First-principles data

crystal, system, method, remark, non-dissociative adsorption energy (negative if bound) [eV]
a-Si3N4 with 4.3 NH2/nm² and 4.3 NH/nm², "tricarbonyl(2,3-dimethylbutadiene)ruthenium adsorbed on a full inhibitor layer of acetic acid (bound by AcOH + NH2* → C2H3O2* + NH3; 4.3 per nm²), simulation cell cross-section 1.16 nm²", ωB97M-V//r²SCAN+rVV10, not checked against measurements; one patch of a glass that a learned potential made; the slab has a lower form, -0.80
bare W(110), "HfI4 adsorbed, 1.13 nm² cell", r²SCAN+rVV10, -, -5.53
amorphous SiO2 with 4.1 OH per nm², "Si2Cl6 adsorbed on a full inhibitor layer of (dimethylamino)trimethylsilane (bound by SiMe3(NMe2) + H* → SiC3H9* + C2H7N; 2.8 per nm²), less one molecule per cell,, 1.45 nm² cell", rev-vdW-DF2//r²SCAN+rVV10, not checked against measurements; one patch of a glass that a learned potential made; the slab has a lower form, -0.51
amorphous Al2O3 with 7.2 OH per nm², "H2 adsorbed on a full inhibitor layer of pivalic acid (bound by tBuCOOH + OH* → C5H9O2* + H2O; 3.6 per nm²), 1.11 nm² cell", HSE06-D3(BJ)//r²SCAN+rVV10, r2SCAN+rVV10 missed its lab check on layers' densities and losses; one patch of a glass that a learned potential made; the slab has a lower form, -0.06
amorphous HfO2 with 6.7 OH/nm², "MoOF4 adsorbed, simulation cell cross-section 1.19 nm²", ωB97M-V//r²SCAN+rVV10, not checked against measurements; includes a rearrangement of the surface; one patch of a glass that a learned potential made; the adsorbed molecule has a nearly broken bond, -2.31
clean Ru(0001) surface, "H2O adsorbed on a full inhibitor layer of aniline (bound by aniline → C6H6N* + ½ H2; 1.9 per nm²), simulation cell cross-section 1.57 nm²", RPBE//r²SCAN+rVV10, r2SCAN+rVV10 missed its lab check on layers' densities and losses, -0.13
pristine TiN(100), "bis(ethylbenzene)molybdenum adsorbed on a full inhibitor layer of aniline (bound by aniline → C6H6N* + ½ H2; 4.5 per nm²), less one molecule per cell,, simulation cell cross-section 1.78 nm²", r²SCAN+rVV10, not checked against measurements; a structure isn't fully relaxed, -0.82